crystal; symmetry; system; method; result; expt.
BaSiF6 (barium hexafluorosilicate); R-3; -; DFT-r2SCAN; ΔEf -3.80 eV/atom; BaSiF6 (R-3m): formation enthalpy -2952 kJ/mol
Pt8NiPd; P4/m; biaxial ε∥ = -0.8%, (001) plane; HSEsol; computed VBM–CBM gap 0.00 eV; -